First-principles data

crystal & functional & remark & result & lab value \\
\hline
YAlO3(001) (orthorhombic perovskite structure)/Cu(111) interface & r2SCAN+rVV10 with HSE06 band edges & - & n-type barrier height 3.36 eV & - \\
hexagonal ZnO(11-20) covered by face-centered cubic Au(111) & r2SCAN+rVV10 with HSE06 band edges & this method failed a lab check: a barrier's change between two metals on one substrate & n-type barrier height 0.59 eV; p-type barrier height 1.93 eV & Au on ZnO: Schottky barrier for electrons = 0.65 eV (300 K, vacuum cleaved, photoresponse) \\
trigonal SnS2(0001) covered by rhombohedral NiS(10-11) & r2SCAN+rVV10 with HSE06 band edges & this method failed a lab check: a barrier's change between two metals on one substrate & n-type barrier height 0.29 eV; p-type barrier height 1.99 eV & - \\
rhombohedral BaTiO3(11-20) covered by L12-ordered CuAu3(110) & r2SCAN+rVV10 with HSE06 band edges & this method failed a lab check: a barrier's change between two metals on one substrate & n-type barrier height 0.64 eV; p-type barrier height 3.03 eV & - \\